r2SCAN+rVV10 gives orthorhombic KAuThSe$_3$ in Cmcm, #63 an electron effective mass along the a axis of 0.32 mₑ, a conduction-band effective mass along b of 0.36 mₑ and an electron effective mass along [001] of 0.42 mₑ.
r2SCAN+rVV10 gives tetragonal Rb$_2$AgPuCl$_6$ in I4/m, #87 a volume per atom of 29.6 Å³ per atom.
r2SCAN+rVV10 predicts that InSnBi2 in Fm-3m has an interband part of Im ε(ω) at a photon energy of 0.5 eV of 53, an interband part of Im ε(ω) at a photon energy of 0.75 eV of 29, an interband part of Im ε(ω) at a photon energy of 1 eV of 24, an interband part of Im ε(ω) at a photon energy of 1.25 eV of 29, an interband part of Im ε(ω) at a photon energy of 1.5 eV of 42 and an interband part of Im ε(ω) at a photon energy of 2 eV of 19.
r2SCAN+U gives rhombohedral Ca$_2$CdNpO$_6$ in R3, #146 a number of 2p electrons per oxygen atom in filled states of 4.9 and a DOS-weighted average of E − E$_{VBM}$ over occupied O 2p states of -1.86 eV.
r2SCAN gives tetragonal Li$_2$Nb$_2$OsIrGa$_2$ in P-4m2, #115 a Nb 4d partial density of states at the Fermi level per eV per Nb atom of 0.87, an Os 5d partial density of states at the Fermi level per eV per Os atom of 0.86, an Ir 5d partial density of states at the Fermi level per eV per Ir atom of 0.42, a Ga 4s partial density of states at the Fermi level per eV per Ga atom of 0.008 and a Ga 4p partial density of states at the Fermi level per eV per Ga atom of 0.57.
r2SCAN+U predicts that rhombohedral BaFe$_2$O(BO$_3$)$_2$ in R32, #155 has an ab-plane hole mass of 7.1 mₑ and a m*$_h$,∥c of 27 mₑ.
r2SCAN gives tetragonal Rh$_8$Al in I4/mmm, #139 a ⟨V$_{Bader}$⟩(Rh) of 14.8 Å3 and a ⟨V$_{Bader}$⟩(Al) of 5.3 Å3.
r2SCAN predicts that cubic Sr$_2$Au$_6$Ga in Fm-3m, #225 has a Sr 4d partial density of states at the Fermi level per eV per Sr atom of 0.31, an Au 5d partial density of states at the Fermi level per eV per Au atom of 0.051, a Ga 4s partial density of states at the Fermi level per eV per Ga atom of 0.11 and a Ga 4p partial density of states at the Fermi level per eV per Ga atom of 0.28.
r2SCAN gives orthorhombic Th$_4$Pt$_3$Au in Imm2, #44 an interband part of Im ε(ω) at a photon energy of 0.5 eV of 77, an interband part of Im ε(ω) at a photon energy of 0.75 eV of 43, an interband part of Im ε(ω) at a photon energy of 1 eV of 35, an interband part of Im ε(ω) at a photon energy of 1.25 eV of 28, an interband part of Im ε(ω) at a photon energy of 1.5 eV of 23 and an interband part of Im ε(ω) at a photon energy of 2 eV of 15.
r2SCAN gives tetragonal Ba$_3$Mg$_4$ in I4/mmm, #139 a volume per atom of 39.3 Å³ per atom.
r2SCAN+U gives triclinic SrV$_2$(P$_2$O$_7$)$_2$ in P-1, #2 an elastic constant C$_{11}$ of 152 GPa, an elastic constant C$_{12}$ of 50.5 GPa, an elastic constant C$_{13}$ of 47.5 GPa, an elastic constant C$_{22}$ of 187 GPa, an elastic constant C$_{23}$ of 52.1 GPa and an elastic constant C$_{33}$ of 115 GPa.
r2SCAN+rVV10 predicts that Mn2TaSe6 in C2/m has an ω$_p$ of 2.33 eV, a root-mean-square Fermi velocity of 3.56 ×10⁵ m/s, a ρ·λ of 35.8 ×10⁻¹⁶ Ω m², a min. plasma freq. of 1.54 eV, a largest principal value of ω$_p$ of 3.27 eV and a ρλ product along the best axis of 21.5 ×10⁻¹⁶ Ω m².
r2SCAN+rVV10 gives orthorhombic Ba$_3$GaBi$_3$ in Cmce, #64 a ⟨V$_{Bader}$⟩(Ba) of 31.7 Å3, a ⟨V$_{Bader}$⟩(Ga) of 20.4 Å3 and a ⟨V$_{Bader}$⟩(Bi) of 55.0 Å3.
r2SCAN gives tetragonal Y$_2$Rh$_5$Zn$_2$Ga in P4/mbm, #127 a hyperbolic bandwidth of 0.00 eV and an avg. Im ε$_{inter}$ for λ from 800 to 2500 nm of 32.
r2SCAN gives tetragonal Hf$_2$CoB$_2$ in P4/mbm, #127 an ω$_p$ of 3.25 eV, a root-mean-square Fermi velocity of 4.03 ×10⁵ m/s, a ρ·λ of 20.5 ×10⁻¹⁶ Ω m², a min. plasma freq. of 3.20 eV, a largest principal value of ω$_p$ of 3.35 eV and a ρλ product along the best axis of 17.1 ×10⁻¹⁶ Ω m².
r2SCAN+rVV10 shifted to the HSE06 gap gives triclinic BaCu$_2$Te$_2$Se$_6$ in P-1, #2 a 589 nm refractive index along an indicatrix axis inclined at 25° to b of 1.78, a RI at 589 nm (27° from the c axis) of 3.74 and a real part of the refractive index at 589 nm with the electric field 51° off the a axis of 4.37.